First-principles data

Task: estimate the GGA-PBEsol result for Cu3Y2AlO6 [C2/m].
Answer: low-frequency dielectric constant 11.5

Q: What does r²SCAN give for Br5Cs2ITi [I4mm] ((110)-plane biaxial strain: -0.5%)?
A: The low-frequency dielectric constant is 7.4.

Q: What does r²SCAN give for lime (calcia) ((111)-plane biaxial strain: +0.8%)?
A: The low-frequency dielectric constant is 14.5.
When unstrained CaO (NaCl type, Fm-3m) is measured, the static permittivity is 12.

Task: estimate the GGA-PBEsol result for Bi2O6SnSr [R3] (at 4 GPa).
Answer: low-frequency dielectric constant 31.5